DFT results

1. InBF4 (Pnma): r²SCAN indium electric field gradient (V_zz) -0.96 ×10²¹ V/m², In quadrupolar asymmetry parameter η_Q 0.34, In quadrupolar coupling constant C_Q (absolute value) 17.8 MHz, highest In NQR frequency 2.95 MHz, boron electric field gradient (V_zz) -0.184 ×10²¹ V/m², B quadrupolar asymmetry parameter η_Q 0.40
2. TiAl2Ca3Si3O13F2 (No. 2): r2SCAN shifted to the HSE06 gap direct optical absorption onset E_onset at 1 μm⁻¹ 4.95 eV, calculated absorption onset relative to the band gap 0.06 eV, direct optical absorption onset E_onset at 10 μm⁻¹ 5.23 eV, coefficient of direct absorption for 589 nm light 0.00 per μm, maximum theoretical PV efficiency for a 0.5-micrometer-thick absorber (direct absorption only) 0.0 %
3. GaPTeS3 (No. 1): r2SCAN+SOC VB spin splitting 6 meV, k-linear spin-splitting coefficient of the valence band 0.17 eV Å, CB spin splitting 6 meV, spin-splitting coefficient α for conduction electrons 0.20 eV Å
4. Sn5Ni2La4 (No. 12): r²SCAN unscreened plasma energy of the conduction electrons 2.68 eV, minimum unscreened ħω_p over polarizations 1.63 eV, lowest plasmon energy 12.92 eV, absorptance averaged over the solar spectrum in the opaque limit 49 %, daylight transmission at 10 nm thickness 27 %, hyperbolic spectral bandwidth Δ(ħω) 0.00 eV
5. LuGd7O12 (No. 24): HSE calculated band gap 5.20 eV
6. La2AlCrS6 (P21/c): r²SCAN μ_0M 0.17 T
7. Y8Ge5As (No. 82): r²SCAN C16 -1.3 GPa
8. PtSbTe4 (No. 10): r2SCAN+rVV10 ε_1 at 633 nm -2.8, imaginary relative permittivity (2nk) at 633 nm 32
9. UNb2O6 (C2/m): r2SCAN+U shifted to the HSE06 gap static index of refraction (electronic only) 2.56, optical dielectric constant 6.57, refractive index at 589 nm 3.24, Δn (long-wavelength limit) 0.334, optical birefringence at 589 nm 1.012, direct optical absorption onset E_onset at 1 μm⁻¹ 1.87 eV
10. Ga6V2Hf3 (No. 59): r²SCAN V–Ga nearest-neighbor distance 2.57 Å, closest Ga–Ga contact distance 2.59 Å, Hf–Ga nearest-neighbor distance 2.75 Å
11. Ga3Zr5S (No. 193): r²SCAN average Bader volume of Zr 16.2 Å3, average Bader volume of Ga 24.4 Å3, average Bader volume of S 18.9 Å3
12. CoLa2Si3 (No. 191): r²SCAN C11 200 GPa, C12 45.9 GPa, C13 36.6 GPa, C33 142 GPa, C44 60.9 GPa